First-principles data

PBEsol predicts that Mg2Cd5S7 (R3m) has a formation energy of -0.9 eV per atom. r²SCAN gives MoTa4 (P-1, triclinic) a volume of 18 Å³ per atom.